Computed values

NbB₄ (Immm, orthorhombic), on the lattice of CrB4 / HSE06 / theoretical band gap: 0.00 eV
baddeleyite-type TiO₂, +3% shear strain between [100] and [010] / HSE06 / theoretical band gap: 3.85 eV; vs experiment: unstrained TiO2 (phase not stated): band gap = 3.2 eV (bulk)
AgCoP (F4̄3m, cubic) / rev-vdW-DF2 / mean atomic volume: 14.7 A^3/atom
In₃AlPSb₃ (Amm2, orthorhombic) / PBEsol / GH: 24.25 GPa / Hill Young's modulus EH: 62.60 GPa / Poisson's ratio from the Hill-averaged bulk and shear moduli: 0.291 / empirical Vickers hardness estimate: 3.661 GPa / longitudinal wave speed cL in a polycrystal: 3.984 km s⁻¹ / polycrystalline transverse sound velocity: 2.164 km s⁻¹
AgSe (C2/m, monoclinic) / rVV10 / mean first-shell distance at the Ag site: 2.613 Å
Mg₃BN₃ (P4/mmm, tetragonal), +3% biaxial strain in the (001) plane / vdW-DF-cx (remark: without LO-TO splitting) / top zone-centre optical mode: 1701 cm^-1
ordered Cd₀.₇₅Zn₀.₂₅Pt (I4/mmm, tetragonal) / HSE06 / density of states within about 0.2 eV of the Fermi energy: 0.192 states/eV per atom
alpha-V₂O₅ (Pmmn, orthorhombic), +1.5% biaxial strain in the (100) plane / r²SCAN+D3(BJ) / low-frequency dielectric constant: 16.9; vs experiment: unstrained V2O5 (Pmmn): static permittivity = 13.84
ordered Mg₀.₅Zn₀.₅Se (P4̄m2, tetragonal), at 3 GPa / SCAN+rVV10 / mean atomic volume: 23.0 A^3/atom
Pb4S2SeTe (P4mm), +4.5% uniaxial strain along [100], other dimensions held / HSE06 / theoretical minimum direct band gap: 0.960 eV / energy relative to the unstrained structure: 14.15 meV/atom / uniaxial stress (+ tensile, − compressive): 3.240 GPa
ordered GeS₀.₂₅Te₀.₇₅ (R3̄m, rhombohedral) / LDA (remark: without LO-TO splitting) / top zone-centre optical mode: 207 cm^-1
CdZn7S5Se3 (P3m1) / r2SCAN / ΔEf: -0.89 eV per atom
RbSc₂Br₇ (Cmmm, orthorhombic) / r2SCAN (remark: without LO-TO splitting) / top zone-centre optical mode: 208 cm^-1
In₂Te₅(I) / revPBE0 / theoretical band gap: 2.06 eV
SnGe3Se3Te (Pm), -2.4% biaxial strain in the (001) plane, other dimensions held / r²SCAN+rVV10 / mean NN distance: 2.616 Å / minimum distance from Ge to its nearest neighbors: 2.542 Å / largest Ge–ligand distance in the first coordination shell: 2.761 Å
BaNi (P6₃/mmc, hexagonal) / r2SCAN / mean atomic volume: 27.1 A^3/atom
moganite (SiO2) (C2/c), +1.5% biaxial strain in the (100) plane / r2SCAN / cell length a: 13.84 Å / lattice parameter b: 4.940 Å / cell length c: 8.844 Å / D_calc: 2.555 g/cc / mean NN distance: 1.612 Å / minimum distance from O to its nearest neighbors: 1.611 Å; vs experiment: unstrained SiO2 (low-tridymite): density = 2.26 g/cm³ (298 K)
PdAg (Pmmn, orthorhombic) / HSE06 / ΔEf: -0.10 eV per atom
Cs₃Au₂I (P4/mmm, tetragonal) / r2SCAN / average electron effective mass: 0.39 m_0
Au2Cd3 (R-3m) / r²SCAN+rVV10 / mean atomic volume: 18.9 A^3/atom
PdNb₂Te₆ (C2/m, monoclinic) / HSE06 / theoretical band gap: 0.00 eV
Al₃PAsSb (P3m1, trigonal) / PBEsol / lowest zone-center optical phonon frequency (negative if imaginary): 53.06 cm^-1 / average κL at 300 K: 26.57 W/mK / lattice thermal conductivity perpendicular to the c axis at 300 K: 30.84 W/mK / lattice thermal conductivity κL along c at 300 K: 18.04 W/mK / average lattice thermal conductivity of the isotopically pure crystal at 300 K: 26.81 W/mK
Zr₃CuZn₂ (P4mm, tetragonal) / PBEsol / mean atomic volume: 17.5 A^3/atom
AlB₂N₃ (P4̄m2, tetragonal), +1.5% biaxial strain in the (001) plane / r²SCAN+D3(BJ) / mean atomic volume: 7.4 A^3/atom